Simulation summary

1. thermal Rh ALD on Rh(111) (Rh(hfac)(CO)₂/purge/NH₃/purge/H₂/purge), doses: 10 Pa for 2 s then 100 Pa for 10 s then 100 Pa for 10 s, with 5 s purges, hfac: hexafluoroacetylacetonate: a mean-field microkinetic model on optB88-vdW//rev-vdW-DF2 (worse than guessing on published processes) (remark: this model missed its lab check; the model has no sink for the precursor's carbon, so any that stays limits growth; self-limited growth) net Rh GPC at 200 °C 1.9 atoms/nm²